Computed values

formula	symmetry	system	method	remark	result
Si	Fd-3m	cleavage through a sheet of Sn on Si sites in the (111) plane, 1.95 Sn per nm² or 1 per 4 primitive cells of the plane, neutral cell, cut between atomic planes 2.36 Å apart	PBEsol on rescaled r²SCAN geometries	not checked against measurements	change in unrelaxed cleavage energy per Sn atom with respect to the pristine crystal -0.41 eV; critical stress σc for rigid cleavage, estimated at the r²SCAN peak-stress opening 20.4 GPa; estimated change in peak cohesive stress (σ_max − σ_max,pure)/σ_max,pure at the r2SCAN peak-traction opening -4.4 %
elemental iron	Im-3m	(110) cleavage through a layer of substitutional Sn on Fe sites, 4.55 Sn atoms/nm² (1 per 4 primitive surface cells), charge-neutral supercell, cleaved between atomic layers 1.97 Å apart	r²SCAN on rescaled PBEsol geometries	not checked against measurements	change in unrelaxed cleavage energy per Sn atom with respect to the pristine crystal -1.25 eV; peak tensile stress in unrelaxed cleavage, approximated by the stress at PBEsol's peak-stress opening 29.8 GPa; relative change in peak traction with respect to the pure crystal, estimated at the PBEsol peak opening -10.0 %
copper	Fm-3m	(100) cleavage through a layer of substitutional Sn on Cu sites, 3.92 Sn atoms/nm² (1 per 4 primitive surface cells), charge-neutral supercell, cleaved between atomic layers 1.79 Å apart	PBEsol on rescaled r²SCAN geometries	not checked against measurements	change in unrelaxed cleavage energy per Sn atom with respect to the pristine crystal -1.06 eV; critical stress σc for rigid cleavage, estimated at the r²SCAN peak-stress opening 20.6 GPa; estimated change in peak cohesive stress (σ_max − σ_max,pure)/σ_max,pure at the r2SCAN peak-traction opening -17.2 %